DFT results

r2SCAN on HSE06 geometries run on GaN, Ge–N defect pair (Ge_Ga–N_i), charge +1, spin 1/2, about C1 symmetry, nucleus: Ga with 4 N at 1.90 to 1.93 Å, 1.9 Å from the atom with the most spin finished: nuclear quadrupole coupling constant (NQCC) of gallium-69 = 23.3 MHz, atomic spin population (Voronoi partitioning) = 0.009 electrons